DFT results

| formula | space group | theory | result | measured |
|---|---|---|---|---|
| tetragonal Li2InPb2 | I4/mmm, #139 | r2SCAN | density ρ 7.81 g cm⁻³; ΔE vs. competing phases 62 meV per atom; atomisation energy per atom 2.46 eV per atom; density of states at the Fermi energy 0.34 per eV per atom | - |
| tetragonal CuIn2P5 | I-4, #82 | r2SCAN | density ρ 4.42 g cm⁻³; ΔE vs. competing phases 80 meV per atom; atomisation energy per atom 3.39 eV per atom | - |
| trigonal GaGeP | P3m1, #156 | r2SCAN | density ρ 4.54 g cm⁻³; ΔE vs. competing phases 26 meV per atom; atomisation energy per atom 3.69 eV per atom | - |
| trigonal GeF2 | P-3m1, #164 | rev-vdW-DF2 | density ρ 3.97 g cm⁻³ | GeF2 (orthorhombic, P212121): density = 3.64 g/cm³ (298 K) |
| monoclinic Hg2O2·H2O | P21, #4 | r2SCAN+D4 | density ρ 7.92 g cm⁻³; ΔE vs. competing phases 41 meV per atom | - |
| tetragonal Zn2SeCl2 | I-4m2, #119 | r2SCAN+rVV10 | density ρ 3.99 g cm⁻³; ΔE vs. competing phases 26 meV per atom; atomisation energy per atom 2.90 eV per atom | - |
| Ni2SbTe | P-6m2 | r2SCAN | density ρ 8.60 g cm⁻³; ΔE vs. competing phases 36 meV per atom; atomisation energy per atom 3.73 eV per atom; density of states at the Fermi energy 0.59 per eV per atom | - |
| tetragonal CaNi2As2 | I4/mmm, #139 | r2SCAN | density ρ 6.25 g cm⁻³; ΔE vs. competing phases -20 meV per atom; atomisation energy per atom 4.15 eV per atom; density of states at the Fermi energy 0.46 per eV per atom | - |
| tetragonal PrB4C2 | I4/mmm, #139 | r2SCAN | density ρ 5.62 g cm⁻³; density of states at the Fermi energy 0.114 per eV per atom | - |
| tetragonal TlAg2Te2 | I4/mmm, #139 | r2SCAN | density ρ 7.93 g cm⁻³; ΔE vs. competing phases 20 meV per atom; atomisation energy per atom 2.64 eV per atom; density of states at the Fermi energy 0.43 per eV per atom | - |
| trigonal NaCa2N | P-3m1, #164 | r2SCAN | density ρ 1.81 g cm⁻³; atomisation energy per atom 3.18 eV per atom; density of states at the Fermi energy 0.314 per eV per atom | - |
| tetragonal AgBr5Cl4 | I-4, #82 | r2SCAN+rVV10 | density ρ 3.78 g cm⁻³; ΔE vs. competing phases 51 meV per atom; atomisation energy per atom 1.76 eV per atom | - |
| rhombohedral GaSiS | R-3m, #166 | r2SCAN+rVV10 | density ρ 3.38 g cm⁻³; atomisation energy per atom 4.13 eV per atom | - |
| rhombohedral La2CI2 | R-3m, #166 | r2SCAN+D4 | density ρ 5.65 g cm⁻³; ΔE vs. competing phases 167 meV per atom | - |
| hexagonal ZrNbC2 | P63/mmc, #194 | PBEsol | density ρ 7.33 g cm⁻³; density of states at the Fermi energy 0.63 per eV per atom | - |
| hexagonal LaAuCd | P-62m, #189 | r2SCAN | density ρ 9.84 g cm⁻³; ΔE vs. competing phases -28 meV per atom; atomisation energy per atom 3.54 eV per atom; density of states at the Fermi energy 0.82 per eV per atom | - |
| K3Na5PbO6 | Pnma | r2SCAN | density ρ 3.51 g cm⁻³; ΔE vs. competing phases 57 meV per atom; atomisation energy per atom 3.19 eV per atom | - |
| orthorhombic BiCl3 | Immm, #71 | r2SCAN+D4 | density ρ 4.34 g cm⁻³; ΔE vs. competing phases 30 meV per atom | BiCl3 (phase not stated): density = 4.75 g/cm³ (298 K) |
| rhombohedral CsGeSbCl6 | R3, #146 | r2SCAN+rVV10 | density ρ 2.86 g cm⁻³; ΔE vs. competing phases 47 meV per atom; atomisation energy per atom 3.05 eV per atom | - |
| cubic perovskite BaZrO3 | - | r2SCAN | density ρ 6.18 g cm⁻³; ΔE vs. competing phases -52 meV per atom; atomisation energy per atom 6.85 eV per atom | density = 6.26 g/cm³ (cubic, theoretical (X-ray) density) |
| CsSbTe2 | R-3m | PBE | density ρ 5.22 g cm⁻³; ΔE vs. competing phases 15 meV per atom; atomisation energy per atom 2.59 eV per atom | - |
| cubic Na2ZnBeF6 | Fm-3m, #225 | r2SCAN+U | density ρ 3.73 g cm⁻³ | - |
| cubic Ca3AsCl3 | I4132, #214 | r2SCAN | density ρ 2.59 g cm⁻³; ΔE vs. competing phases 19 meV per atom; atomisation energy per atom 4.16 eV per atom | - |
| Li5TlB4 | P-3m1 | r2SCAN | density ρ 3.41 g cm⁻³; atomisation energy per atom 3.62 eV per atom; density of states at the Fermi energy 0.208 per eV per atom | - |